First-principles data

[r2SCAN+rVV10] (001)-oriented CaTiO3/CaZrO3 perovskite superlattice, 1 and 1 cation planes in turn, stress-free (remark: not checked against measurements): E_form from 0.5 perovskite-type CaTiO3 and 0.5 perovskite-type CaZrO3 = 77.2 meV per formula unit